{"formula": "Ba₃La₂Y₂O₉", "sg": "R3, rhombohedral", "xc": "DSH", "calculated E_gap [eV]": 5.75}
{"formula": "Ag2Al2SSe3", "sg": "C2", "case": "(100) surface, 16.3 Å film", "xc": "HSE06 hybrid DFT", "calculated E_gap [eV]": 2.54}